First-principles data

We ran transition-state theory on PBEsol with r2SCAN+rVV10's prefactor on one Ru adatom on surface-alloyed W(110) (top-layer atomic ratio Ru:W = 1:3) (remark: not checked against measurements; the added element's arrangement is assumed) and found that its per-path rate constant for hopping in the lowest-barrier direction at 25 °C is 4.1e-05 s⁻¹, its per-path rate constant for hopping in the lowest-barrier direction at 100 °C is 0.087 s⁻¹, its per-path rate constant for hopping in the lowest-barrier direction at 250 °C is 550 s⁻¹ and its per-path rate constant for hopping in the lowest-barrier direction at 400 °C is 70000 s⁻¹. We ran PBEsol on HSE06 geometries on Fe_Ga in monoclinic Ga2O3 (charge 0, spin 5/2, on the Ga site with 6 O at a mean 2.00 Å, about Cs symmetry, nucleus: Ga with 4 O at 1.83 to 1.86 Å, 3.34 Å from the atom with the most spin, mean of 2 alike) (remark: the isotropic part lacks core polarization) and found that its isotropic hyperfine parameter a(⁶⁹Ga) is 7.32 MHz and its b(⁶⁹Ga) (axial hf term, A∥ = a + 2b) is 0.84 MHz. We ran optB88-vdW//rev-vdW-DF2 on CH3C(O)2CHC(CH)O* dissociation to CH3C(O)2CHC(C)O* + H* at the (10-11) surface of ruthenium (remark: not checked against measurements) and found that its reaction energy for separately adsorbed reactants and products is -0.42 eV. We ran HSE06 hybrid DFT on the V_Si-F_O associate in α-quartz SiO2 [No. 154] (charge -2, spin 1/2, about C1 symmetry, nucleus: Si with 4 O at 1.58 to 1.66 Å, 3.54 Å from the atom with the most spin) (remark: HSE06, which gave the structure, may spread the hole too far) and found that its spin-up minus spin-down electron count in the atom's Voronoi cell is 0.013 electrons, its s-orbital spin population in the atom's PAW sphere is 0.001 electrons, its net p-electron spin within the atom's projector augmented-wave sphere is 0.005 electrons and its Nd↑ − Nd↓ in the atom's PAW sphere is 0.007 electrons. We ran HSE06 hybrid DFT on Au2TiAl [No. 225] (relaxed using the r2SCAN functional) (remark: the lattice has imaginary phonons at 295 K in one or more functionals) and found that its average Fermi velocity is 7.25 ×10⁵ m/s. When an In atom (with a share of the trapped electrons; neighbours O at 2.19 and 2.36 Å; nearest metal Zn at 3.13 Å; 3.46 Å from the defect) at interstitial H (charge -1; as a hydroxyl; nearest metals Zn at 2.4 Å, Ga at 2.7 Å, In at 2.8 Å, In at 2.9 Å and Zn at 3.3 Å) in amorphous InGaZnO4 is calculated with r2SCAN meta-GGA (remark: a learned potential made the glass; metals trap two of the electrons, and in HSE06 such forms are almost never as stable as charge +1; includes a lasting rearrangement of the glass), the Δns in the atomic sphere relative to the same atom without the defect is 0.36. When orthorhombic antipolar Hf0.5Zr0.5O2 (space group No. 61, Pbca) containing calcium on 3.12% of its cation sites and charge-balancing oxygen vacancies on 1.56% of its O sites (epitaxially strained to the (111) plane of the polar phase at +3% biaxial strain, in its own lowest-energy orientation, single Zr16Hf15CaO63 SQS) is calculated with DFT (PBEsol) (remark: not checked against measurements), the min(apc, bpc, cpc) is 5.096 angstrom, the intermediate pseudo-cubic cell parameter is 5.131 angstrom and the maximum pseudocubic lattice parameter is 5.308 angstrom. We ran rev-vdW-DF2 on Cu in place of one Si atom 4.2 Å below the Si-terminated TaSi2(10-12) surface and found that its height h of Cu above the top atoms of the bare surface is -4.10 angstrom, its deviation of the copper atom from the regular lattice position is 0.07 angstrom, its Cu–Si NN distance is 2.47 angstrom, its Cu–Ta NN distance is 2.67 angstrom, its Bader effective charge of Cu is -0.33 e and its maximum host-atom displacement is 0.16 angstrom. We ran HSE06 ΔSCF on r2SCAN geometries on an In atom (with a share of the trapped electrons; neighbours O at 2.11, 2.13, 2.23, 2.31 and 2.38 Å; nearest metal Ga at 2.78 Å; 1.95 Å from the defect) at an O vacancy (charge 0; the missing O was bonded to 2 In and 1 Ga; nearest metals Ga at 1.6 Å, In at 2.0 Å, In at 2.6 Å, In at 2.9 Å and In at 3.7 Å) in non-crystalline In-Ga oxide of metal composition In:Ga = 3:1 (remark: not checked against measurements; a learned potential made the glass) and found that its core-electron binding energy shift ΔCEBE of In 3d from the In mean in the defect-free film is -0.37 eV. When the aqueous equilibrium [VOF(OH)(H2O)3]⁺ + HF ⇌ [VOF2(H2O)3]⁺ + H2O is calculated with ωB97M-V/C-PCM//B3LYP-D4 with no outer waters (remark: not checked against measurements, and ωB97M-V/SMD's mean absolute error on binding constants is 8.1 log units), the log K at 25 °C is -0.8. When the band of the bend of NH bonded to Al and N (one mode per cell) at the reacting site after the step N2H4(g) → N2H3* + H* (at two bonded surface atoms (bare Al and bare N)) on clean AlN(10-10) (1.2 nm² cell) is calculated with rev-vdW-DF2 (remark: the product may have lower forms), the harmonic frequency ω is 1385 cm⁻¹. We ran ωB97X-D3(BJ) on the gas-phase oxidative addition Ru(PhEt) + SiH4 → RuH(PhEt)(SiH3) (PhEt: ethylbenzene) and found that its Hirshfeld charge at the Ru center of the product is 0.25 e. We ran HSE06 hybrid DFT on Al_Hf in W(001)/o-Hf0.5Zr0.5O2/W(001) (7.5×10¹³ defects/cm² in orthorhombic Hf0.5Zr0.5O2, on a site with 6 O neighbors, 3.1 Å from the electrode's surface plane at interface 1) (remark: one site in one model; a hybrid's energy for a metal is a doubtful reference; not checked against measurements) and found that its E_form at the electrode's EF, chemical potentials from fcc Al and hcp Hf is 2.07 eV. When wurtzite GaN with Sr on 8.33% of the cation sites and Ti on 8.33% of the cation sites (stress-free, one quasi-random Ga40Sr4Ti4N48 cell) is calculated with DFT-LDA (remark: not checked against measurements), the kt² is 2.2 %. We ran LAK + Boltzmann transport with a constant mean free path on ScPt2Sn [Fm-3m] (r2SCAN structure) (remark: the same calculation in r2SCAN missed its lab check; the lattice has imaginary phonons at 295 K in one or more functionals) and found that its 1/(e·abs(mean RH)) at 295 K is 31.1 ×10²² cm⁻³ and its μH/λ at 295 K (mean free path λ in nm) is 0.197 cm²/Vs. When an O atom (bonded to 2 In and 1 Zn; to 2 In and 2 Zn without the defect; 2.53 Å from the defect) at an O vacancy (charge +2; the missing O was bonded to 2 In and 2 Zn; nearest metals In at 2.2 Å, Zn at 2.5 Å, Zn at 2.5 Å, In at 2.7 Å and In at 3.2 Å) in non-crystalline In-Zn oxide of metal composition In:Zn = 1:3 is calculated with LAK on r2SCAN geometries (remark: such values missed their lab check; a learned potential made the glass), the nuclear quadrupole coupling constant C_Q of ¹⁷O is 4.51 MHz. When an adsorbed Cu monomer on Ir(111) stretched biaxially by 3% is calculated with DFT (PBEsol) (remark: the same calculation in r2SCAN+rVV10 missed its lab check on metal adatoms), the adsorption energy relative to the free atom (negative = bound) is -3.703 eV. We ran r2SCAN meta-GGA on Nb on Ga's site in wurtzite GaN [P63mc] (net spin 0 μB at charge +2 and 1 μB at charge +1) (remark: this method missed its lab check) and found that its E(2+/+) - E_VBM is 1.91 eV and its E_CBM - E(2+/+) is 0.46 eV. When hfac adsorbed on Cu(111) (hfac: hexafluoroacetylacetonate) is calculated with rev-vdW-DF2, the net adsorbate charge (Bader partitioning of the electron density) is -0.88 e, the work function change upon adsorption at one adsorbate per 1.41 nm² is -0.05 eV and the highest harmonic vibrational frequency of the adsorbate is 3148 cm⁻¹. We ran ωB97M-V//ωB97X-D3(BJ) on the breakup of the free negative ion SO2Cl2⁻ into SOCl2⁻ and O fragments (remark: not checked against measurements) and found that its fragmentation energy at 0 K is 4.26 eV. We ran PBEsol on HSE06 geometries on the V_C-B_C associate in 4H-SiC [No. 186] (4H polytype, charge 0, spin 1/2, on the quasi-cubic site of C and the quasi-cubic site of C, about C1 symmetry, nucleus: Si with 3 C at 1.87 to 1.92 Å, 3.21 Å from the atom with the most spin) and found that its spin-up minus spin-down electron count in the atom's Voronoi cell is 0.157 electrons. When an O atom (bonded to 1 In, 1 Ga and 1 Zn; 3.21 Å from the defect) at an O vacancy holding one H (charge -1; as H on metal; the missing O was bonded to 2 In and 2 Zn; nearest metals Zn at 2.0 Å, In at 2.3 Å, In at 2.4 Å, Ga at 2.5 Å and Zn at 2.6 Å) in amorphous In-Ga-Zn oxide (In:Ga:Zn = 3:1:1) is calculated with LAK on r2SCAN geometries (remark: such values missed their lab check; a learned potential made the glass; it may ionize in a larger cell; metals trap two of the electrons, and in HSE06 such forms are almost never as stable as charge +1), the nuclear quadrupole coupling constant C_Q of ¹⁷O is 4.33 MHz. When an O atom (bonded to C, and to 2 Hf of the surface) of intact adsorbed acetic acid on aminated monoclinic HfO2(001), with 3.8 bridging NH2 and 3.8 bridging OH per nm² (coverage 0.95 per nm²) is calculated with PBEsol ΔSCF on r2SCAN+rVV10 geometries (remark: its lab check passed, but had no case like this; the surface is metastable, as it has a lower form; at best metastable, as a reacted form is lower; a bond of the surface opens), the O 1s core ionization energy (relative to the vacuum level of the surface with no adsorbate, calibrated using one experimental peak) is 536.03 eV and the binding energy offset of the oxygen 1s photoemission peak from the substrate's own peak is 1.21 eV. When NF3/hydroxylated anatase TiO2(001), terminal OH density 4.7 nm⁻² (intact molecule, surface coverage 0.78 nm^-2) is calculated with r2SCAN+rVV10 (remark: not checked against measurements; the real surface's reconstruction is left out; at best metastable, as a reacted form is lower in r2SCAN+rVV10), the E_ads (negative for stable adsorption) is -0.28 eV. When a Si atom (bonded to 1 H at 1.46 Å and 3 O at 1.61 to 1.66 Å; 4.6 Å into the amorphous SiO2 from the interface at the Si face (0001) of 4H-SiC) in a stack of SiO2 on the polar faces of 4H-SiC is calculated with HSE06 ΔSCF (remark: atoms' shifts narrowly missed their lab check; one small model of the interface; the frozen core made Si's shifts 12% too large in test molecules; includes this model's interface dipole), the Si 2p binding energy shift relative to the average inside the 4H-SiC is 1.78 eV. When BaTiO3 [No. 99] (tetragonal perovskite structure, in tension along [001], other stresses relaxed) is calculated with r2SCAN meta-GGA (remark: in r2SCAN the structure is unstable, or nearly so, even before it's strained), the ε_trans along [100] at ε_axial = +1% is -0.2 %, the ε_trans along [100] at ε_axial = +2.5% is -0.5 %, the ε_trans along [100] at ε_axial = +5% is -1.0 %, the ε_trans along [100] at ε_axial = +7.5% is -1.5 %, the ε_trans along [100] at ε_axial = +8.1% is -1.6 % and the ε_trans along [100] at ε_axial = +8.8% is -1.7 %. We ran PBEsol on r2SCAN geometries on V_Ta^{×} in TaB2 [No. 191] (remark: not checked against measurements) and found that its defect formation energy with the Ta chemical potential set to bulk Ta is 0.76 eV. We ran optB88-vdW//rev-vdW-DF2 on the surface reaction MoO(N(CH3)2)(ads) → Mo(N(CH3)2)(ads) + O(ads) on Mo(110) (remark: this method puts whole depositions too far uphill) and found that its reaction energy for separately adsorbed reactants and products is 0.03 eV. We ran r2SCAN+rVV10 on one He atom on free-standing graphene with a Stone-Wales defect (at the transition state for passing through) and found that its strain energy of the sheet is 0.67 eV and its net spin magnetisation is 0.00 μ_B. We ran a collision-limit estimate on r2SCAN-D4//PBE0-D3(BJ) on the gas-phase reaction SiCl2 → SiCl + Cl (remark: not checked against measurements) and found that its log10(k∞,max/s⁻¹) at 200 °C is -31.6, its log10(k∞,max/s⁻¹) at 300 °C is -23.2 and its log10(k∞,max/s⁻¹) at 400 °C is -17.4. We ran rev-vdW-DF2 on SiCl3CH3/PtSi(011), Si-terminated, axes b < a < c and found that its change in zero-point energy upon adsorption is 0.01 eV, its net adsorbate charge (Bader partitioning of the electron density) is -0.04 e, its work function change upon adsorption at one adsorbate per 1.58 nm² is 0.06 eV and its highest harmonic vibrational frequency of the adsorbate is 3032 cm⁻¹. We ran ωB97X-D3(BJ) on gaseous Zr(OiPr) (name: isopropoxozirconium) and found that its net atomic charge of zirconium in the Hirshfeld scheme is 0.14 e, its Hirshfeld charge of the isopropoxy group is -0.14 e, its Zr Hirshfeld spin population is 1.00 and its spin population on the O-i-Pr fragment from Hirshfeld analysis is 0.00.